First-principles data

Crystal; Symmetry; Functional; Quadrupole coupling size (Ni) [MHz]; Highest NQR line (Ni) [MHz]; Field gradient Vzz (Al) [×10²¹ V/m²]; Field gradient's asymmetry (Al); Quadrupole coupling size (Al) [MHz]; Highest NQR line (Al) [MHz]
CaNiAl; Pbcm; DFT (r2SCAN); 8.39; 4.47; -2.31; 0.70; 8.17; 2.27